DFT results

Co2ReVSi2 (Imm2, orthorhombic)
functional: DFT-r2SCAN
net magnetic moment μ: 0.0 μ_B/atom

MoLaN3 (Pna2_1, orthorhombic)
functional: DFT-r2SCAN
net magnetic moment μ: 0.0 μ_B/atom

NiCs3O4 (Imm2, orthorhombic)
functional: r2SCAN+rVV10
maximum on-site magnetic moment: 2.12 Bohr magnetons
saturation magnetization: 0.00 T
magnetic energy difference ΔE = E_other − E_FM (lowest-energy other order): -6 meV per magnetic atom

PtRh3Ba2P4 (C222, orthorhombic)
functional: DFT-r2SCAN
formation enthalpy: -1.0 eV per atom

Cu2Mn4YGe2 (I4/mmm, tetragonal)
functional: r2SCAN+rVV10
mean atomic volume: 16 Å³ per atom

Cr6Cu3Li4Se12 (P1, triclinic)
functional: r2SCAN+rVV10
net magnetic moment μ: 0.8 μ_B/atom

CoTaB2 (Pnma, orthorhombic)
functional: DFT-r2SCAN
mean atomic volume: 9 Å³ per atom

Co4Be3B (Im-3m)
functional: DFT-PBE
mean atomic volume: 8 Å³ per atom